Computed values

Crystal  System  Theory  Remark  H/D KIE for the forward step at 125 °C  H/D KIE for the forward step at 400 °C
regular In-O bond near the boundary between an amorphous SiO2 layer and its amorphous InGaZnO4 underlayer (model 2)  0.2 Å into the amorphous SiO2 from interface 2, total charge 0, reaction: In-O + H2O → In-OH + H-O  r2SCAN + harmonic transition-state theory  one path at one site in one model; the bonds that change differ from those named; the reactants have a lower arrangement; only H's modes are counted, with one too many at the saddle; no tunnelling; not checked against measurements  1.1  1.1